Computed values

HSE03 gives a sheet of H₂NiO₂ (P3̄m1, No. 164) (1-layer) an electron affinity of 1.27 eV. DFT (PBE) gives a (110) slab of ordered In₀.₅Ga₀.₅N (I4̄2d, No. 122) (thickness t = 6.8 Å) an electron affinity of 4.58 eV. DFT-LDA gives a (100) slab of InGa₂As₃ (Imm2, No. 44) (thickness t = 4.1 Å) an electron affinity of 3.88 eV. DFT (PBEsol) predicts that the (111) surface of cubic Ag2O (Pn-3m) (5.4 Å film) has an electron affinity of 4.66 eV. r2SCAN meta-GGA predicts that a (101̄0) slab of Mg₂CdO₃ (P3̄m1, No. 164) (thickness t = 5.4 Å) has an electron affinity of 2.36 eV. DFT-LDA predicts that a (010) slab of Cd₂SnO₄ (Pbam, No. 55) (thickness t = 14.9 Å) has an electron affinity of 5.82 eV. DFT (PBE) predicts that a (112̄0) slab of wurtzite InN (P6₃mc, No. 186) (thickness t = 7.2 Å) has an electron affinity of 4.83 eV. Experimentally, InN (P63mc) has an electron affinity of 5.8 eV (approximate value). HSE06@PBE gives a (110) slab of AgPS₃ (C2/m, No. 12) (thickness t = 11.3 Å) an electron affinity of 3.87 eV. PBE+D3(BJ) predicts that a (010) slab of MgGeAs₂ (Pna2₁, No. 33) (thickness t = 12.6 Å) has an electron affinity of 4.07 eV. r2SCAN meta-GGA predicts that a (010) slab of MgSiP₂ (Pna2₁, No. 33) (thickness t = 12.1 Å) has an electron affinity of 3.93 eV. optB88-vdW predicts that a sheet of BiSbTe₃ (P2/m, No. 10) (1-layer) has an electron affinity of 4.47 eV. PBE+D3(BJ) predicts that a (110) slab of rock-salt AlN (thickness t = 8.6 Å) has an electron affinity of 3.49 eV. As measured, AlN (P63mc) has an electron affinity of 1.9 eV. HSE06@PBE gives a (112̄0) slab of ordered Mg₀.₅Zn₀.₅S₀.₅Se₀.₅ (P3m1, No. 156) (thickness t = 10.1 Å) an electron affinity of 3.35 eV. r2SCAN meta-GGA gives a (100) slab of ordered Cd₀.₈Zn₀.₂S₀.₆Se₀.₄ (Imm2, No. 44) (thickness t = 4.1 Å) an electron affinity of 3.59 eV. DFT (PBE) gives a (010) slab of CdZnSb₃I (Cc, No. 9) (thickness t = 15.0 Å) an electron affinity of 4.21 eV. DFT-LDA gives a (110) slab of cubic CdTe (F4̄3m, No. 216) (thickness t = 6.8 Å) an electron affinity of 3.94 eV. Measurements on CdTe (cubic, F-43m) find an electron affinity of 4.28 eV.